Calculations on the reaction Al(CH3)2Cl* → Al(CH3)Cl* + CH3* on Al-terminated RuAl(100) precovered with 6.5 CH3 per nm² (slab cell with a surface area of 1.07 nm²) with optB88-vdW//rev-vdW-DF2 (remark: the same calculation in rev-vdW-DF2 missed its lab check on clean surfaces' barriers; the saddle has no imaginary mode on a rigid slab; the layer rearranges into a higher form than its reference, and a lower one may exist) yield an energy of the transition state relative to the gas-phase reactant of 0.87 eV. With r²SCAN+rVV10//rev-vdW-DF2, we obtain for the reaction CH3CNH* → CH2CNH* + H* on Pt(111) (remark: not checked against measurements) a reaction energy (each species adsorbed separately) of 0.36 eV.